Computed values

compound, symmetry, system, functional, remark, result
RuInGa2, P21/c, -, hybrid DFT (HSE06), -, theoretical Eg (direct) 1.20 eV
ZrTiTe6, Pm, -, r²SCAN+rVV10, -, net magnetization 0.0 μB/atom
ErWB4(110) slab, Cmmm, -, DFT (r2SCAN), -, work function φ 4.5 eV
BaAcH4, P4/mmm, "wavelength: 633, thickness: 10", DFT (r2SCAN), -, "redness (a*) -20; CIE 1976 colour parameter b* -6; C*ab 21; fraction of incident solar radiation absorbed by a flat surface 61 %; T_vis (daylight, 10 nm thick film) 88 %; width of the energy window where the principal components of Re ε differ in sign 0.00 eV"
CsRbZn2MnTe4(010) slab, Ima2, -, r²SCAN+rVV10, -, surface formation energy 0.3 J m-2
Li5SbO5, C2/m, -, PBE0, -, theoretical band-gap energy 5.8 eV
CaY2ReIrH12(11-20) slab, R3m, -, DFT (r2SCAN), -, valence band maximum below the vacuum level 4.0 eV
CaY3Te3I2, P3m1, -, "r²SCAN+rVV10, for the best-conducting or the mean polarisation", -, lowest plasmon energy (best-conducting or mean polarization) 1.88 eV
HfSn2SeS3(001) slab, Pnma, -, r²SCAN+rVV10, -, surface formation energy 0.3 J m-2
LaCdGaTiO6, Pc, -, r²SCANh, without LO-TO splitting, maximum zone-center phonon frequency (no LO-TO splitting) 771 cm-1
CaPd5(0001) slab, P6/mmm, -, DFT (r2SCAN), -, surface formation energy 1.4 J m-2
Na2ZnSnGe4, I-42d, -, DFT (r2SCAN), -, mean atomic volume 22 Å³/atom